First-principles data

## SiHCl₃ on clean Ge(100)-p(2×2) with buckled dimers, molecular adsorbate, areal density 0.78 nm⁻²
RPBE-D3//r2SCAN+rVV10 results
remark: the same calculation in r2SCAN+rVV10 missed its lab check; at best metastable, as a reacted form is lower in r2SCAN+rVV10
E_slab+ads − E_slab − E_ads,free: -0.34 eV

## BBr₃ adsorbed on silanol-terminated α-cristobalite SiO₂(101), 4.9 single (non-geminal) silanols per nm², molecular adsorbate, areal density 0.61 nm⁻²
RPBE-D3//r2SCAN+rVV10 results
remark: the same calculation in r2SCAN+rVV10 missed its lab check
E_slab+ads − E_slab − E_ads,free: -0.53 eV

## SiMe3F adsorbed on bare Si(100), with buckled dimers (p(2×2)), molecular adsorbate, areal density 0.85 nm⁻²
r2SCAN+rVV10 results
remark: this method missed its lab check; at best metastable, as a reacted form is lower in r2SCAN+rVV10
E_slab+ads − E_slab − E_ads,free: -0.66 eV

## molecularly adsorbed H(acac) on Mo(110), Hacac: acetylacetone (enol)
RPBE//rev-vdW-DF2 results
remark: the same calculation in rev-vdW-DF2 missed its lab check
chemisorption or physisorption energy (negative if bound): -0.62 eV
formation energy w.r.t. CH₄(g) + H₂O(g) + H₂(g): 5.49 eV

## AlH3(N(CH3)3) adsorbed on Al-terminated θ-CuAl2(001) precovered with 1.1 acac per nm², 1.83 nm² cell, acac: acetylacetonate
optB88-vdW//rev-vdW-DF2 results
remark: the same calculation in rev-vdW-DF2 missed its lab check on clean surfaces
chemisorption or physisorption energy (negative if bound): -1.66 eV

## hexafluorobutadiene adsorbed on bare InP(110), molecular adsorbate, areal density 0.68 nm⁻²
rev-vdW-DF2//r2SCAN+rVV10 results
remark: the same calculation in r2SCAN+rVV10 missed its lab check
E_slab+ads − E_slab − E_ads,free: -1.04 eV

## Mo(C₆H₆)₂/RuO₂(110), clean surface, molecular adsorbate, areal density 0.85 nm⁻²
r2SCAN+rVV10 results
remark: this method missed its lab check; partly dissociated, with a bond stretched by over 18%; the slab's magnetism is unchecked; the slab's magnetism is probably much exaggerated; at best metastable, as a reacted form is lower in r2SCAN+rVV10
E_slab+ads − E_slab − E_ads,free: -2.09 eV

## SiMe3(NMe2) adsorbed on θ-TaN(0001), with a full layer of NH in the places of the next N, molecular adsorbate, areal density 1.12 nm⁻²
r2SCAN+rVV10 results
remark: not checked against measurements; an idealized termination
E_slab+ads − E_slab − E_ads,free: -0.67 eV

## SiH4 adsorbed on bare Re(0001), coverage 0.95 per nm², intact
r2SCAN+rVV10 results
remark: this method missed its lab check; partly dissociated, with a bond stretched by over 18%
E_slab+ads − E_slab − E_ads,free: -3.13 eV

## AlCl₃/a-InGaZnO₄ with 6.9 surface OH groups per nm², molecular adsorbate, areal density 0.86 nm⁻²
RPBE-D3//r2SCAN+rVV10 results
remark: not checked against measurements; one small patch, and a learned potential made the glass; counts from the monomer, though the vapour can be largely dimers; the surface is metastable, as it has a lower form; a bond of the surface opens
E_slab+ads − E_slab − E_ads,free: -2.30 eV

## W(NtBu)2(NMe2)2 adsorbed on Si0.5Ge0.5(100)-(2×1), with one Cl on each dimer atom, molecular adsorbate, areal density 0.41 nm⁻²
r2SCAN+rVV10 results
remark: not checked against measurements; the gap nearly closes, so it's sensitive to the cell and method; one random arrangement of the alloy
E_slab+ads − E_slab − E_ads,free: -0.61 eV

## atomic O adsorbed on GaN(0001), with three Cl for every four top Ga atoms, 0.95 adsorbates per nm²
RPBE-D3//r2SCAN+rVV10 results
remark: not checked against measurements; the slab has an unscreened polarization field; a bond of the surface opens
E_slab+ads − E_slab − E_ads,free: -2.44 eV
adsorption energy using one-half the total energy of free O₂ as the zero: 0.45 eV

## Ir(111) with adsorbed O₂
r2SCAN+rVV10//rev-vdW-DF2 results
remark: the same calculation in rev-vdW-DF2 missed its lab check
chemisorption or physisorption energy (negative if bound): -1.55 eV
reaction energy of formation from gaseous H₂O and gaseous H₂: 3.42 eV

## HI adsorbed on Si-terminated tetragonal MoSi2(112) precovered with 14.5 O per nm², 1.24 nm² cell
optB88-vdW//rev-vdW-DF2 results
remark: the same calculation in rev-vdW-DF2 missed its lab check on clean surfaces; the surface itself rearranges; the layer has a lower arrangement that the search missed; may include a further rebuilding of the surface
chemisorption or physisorption energy (negative if bound): -0.83 eV

## SiH₃N(CH₃)₂* on Si-terminated C54-TiSi₂(111)
rev-vdW-DF2 results
remark: this method missed its lab check; some starts fell apart, so it may be short-lived
chemisorption or physisorption energy (negative if bound): -1.03 eV
formation energy with CH₄(g), NH₃(g), SiH₄(g) and H₂(g) as reference species: 0.59 eV

## CH₃CHCH₂ on the Si-terminated (111) surface of NiSi₂
rev-vdW-DF2 results
remark: this method missed its lab check
chemisorption or physisorption energy (negative if bound): -1.07 eV
reaction energy of formation from gaseous CH₄ and gaseous H₂: 1.76 eV

## AlMe2Cl adsorbed on diamond(111), with one H on each top C atom, coverage 1.14 per nm², intact
ωB97M-V//r2SCAN+rVV10 results
remark: not checked against measurements; counts from the monomer, though the vapour can be largely dimers
E_slab+ads − E_slab − E_ads,free: -0.53 eV

## H₂S/TaC(100), clean surface, molecular adsorbate, areal density 0.78 nm⁻²
rev-vdW-DF2 results
remark: the same calculation in r2SCAN+rVV10 missed its lab check
E_slab+ads − E_slab − E_ads,free: -0.74 eV

## BCl₃ on an otherwise clean Pt(111) surface, molecular adsorbate, areal density 0.94 nm⁻²
rev-vdW-DF2 results
remark: the same calculation in r2SCAN+rVV10 missed its lab check
E_slab+ads − E_slab − E_ads,free: -0.97 eV

## pyridine adsorbed on bare rutile SnO2(110), molecular adsorbate, areal density 0.78 nm⁻²
HSE06-D3//r2SCAN+rVV10 results
remark: depends on the slab's thickness
E_slab+ads − E_slab − E_ads,free: -2.07 eV

## adsorbed H₂ on Rh(111) with preadsorbed O at 11.9 atoms/nm², simulation cell of 1.01 nm² in the surface plane
rev-vdW-DF2 results
remark: this method missed its lab check on clean surfaces
chemisorption or physisorption energy (negative if bound): -0.10 eV

## Ti(OiPr)4 adsorbed on bare α-Al2O3(0001), molecular adsorbate, areal density 0.73 nm⁻²
HSE06-D3//r2SCAN+rVV10 results
remark: not checked against measurements
E_slab+ads − E_slab − E_ads,free: -5.44 eV

## AlEt3 adsorbed on Ru(0001), with a full layer of H in fcc hollows, molecular adsorbate, areal density 0.99 nm⁻²
rev-vdW-DF2 results
remark: not checked against measurements; counts from the monomer, though the vapour can be largely dimers
E_slab+ads − E_slab − E_ads,free: -0.75 eV

## Si2Cl6 adsorbed on bare monoclinic ZrO2(-111), coverage 0.75 per nm², intact
RPBE-D3//r2SCAN+rVV10 results
remark: not checked against measurements; at best metastable, as a reacted form is lower in r2SCAN+rVV10
E_slab+ads − E_slab − E_ads,free: -1.31 eV